Calculated properties

## Ta3NbRu4 (I4/mmm), +3.6% uniaxial strain along [001], other dimensions held
DFT (PBE) results
remark: doubtful
strain energy per atom: 19.47 meV atom⁻¹

## α-Nb2C (Pnma), ε = +1.6% along [010], all other strain components zero
MACE-MPA-0 (machine-learned potential) results
strain energy per atom: 3.771 meV atom⁻¹
stress along the uniaxial loading direction (positive for tension): 5.248 GPa

## ordered Si0.5Ge0.5 (Pm), biaxially strained by -1% in the (001) plane
DFT (PBE) results
strain energy per atom: 2.668 meV atom⁻¹
average in-plane stress (tensile positive): -1.952 GPa

## VZrHfSe6, 2D form, +1% in-plane biaxial strain
PET-OMat-S (machine-learned potential) results
strain energy per atom: 1.013 meV atom⁻¹
average in-plane stress (tensile positive): 0.955 N/m

## ordered In0.5Ga0.5As (R3m), biaxially strained by -3% in the (0001) plane
DFT (PBE) results
strain energy per atom: 18.60 meV atom⁻¹
average in-plane stress (tensile positive): -3.842 GPa

## WZrO5 (Pm), biaxially strained by -3% in the (100) plane
DFT (PBEsol) results
remark: doubtful
strain energy per atom: 17.74 meV atom⁻¹

## Bi3SbTe6 (R3m), biaxially strained by +1% in the (0001) plane
PBE+D3(BJ) results
strain energy per atom: 1.298 meV atom⁻¹
average in-plane stress (tensile positive): 0.631 GPa

## Ga2SeS (P-6m2), -2.4% uniaxial strain along [1-100], other dimensions held
MACE-MPA-0+D3(BJ) (machine-learned potential) results
strain energy per atom: 4.740 meV atom⁻¹
stress along the uniaxial loading direction (positive for tension): -2.752 GPa

## VRe2S4Se2, 2D form, +2% in-plane biaxial strain
PET-OMAD-S (machine-learned potential) results
strain energy per atom: 8.227 meV atom⁻¹
average in-plane stress (tensile positive): 2.186 N/m

## NbTaO5 (Cm), sheared by +2.25% between the [100] and [010] axes
DFT (PBE) results
strain energy per atom: 0.530 meV atom⁻¹
shear stress: 0.523 GPa

## Ga6AsSb5 (Cm), biaxially strained by -0.5% in the (001) plane
DFT (r2SCAN) results
strain energy per atom: 0.608 meV atom⁻¹
average in-plane stress (tensile positive): -0.633 GPa

## Co6MgP4 (P-6m2), ε = +2% along [0001], all other strain components zero
PET-OMAD-S (machine-learned potential) results
strain energy per atom: 4.220 meV atom⁻¹
stress along the uniaxial loading direction (positive for tension): 6.003 GPa

## Hf3PbSe8 (Cmmm), under uniaxial strain of +0.75% in the [010] direction
SevenNet-l3i5 (machine-learned potential) results
strain energy per atom: 0.380 meV atom⁻¹
stress along the uniaxial loading direction (positive for tension): 0.571 GPa

## β-quartz SiO2, under uniaxial strain of -3.6% in the [1-100] direction
Vashishta (force field) results
strain energy per atom: 3.659 meV atom⁻¹
stress along the uniaxial loading direction (positive for tension): -2.348 GPa

## orthorhombic MoGe2, biaxially strained by +1.5% in the (001) plane
SevenNet-0 (machine-learned potential) results
strain energy per atom: 5.601 meV atom⁻¹
average in-plane stress (tensile positive): 3.725 GPa

## ordered Ta0.4Nb0.6C (Immm), under uniaxial strain of -1.5% in the [100] direction
PET-OMAD-S (machine-learned potential) results
strain energy per atom: 2.404 meV atom⁻¹
stress along the uniaxial loading direction (positive for tension): -4.782 GPa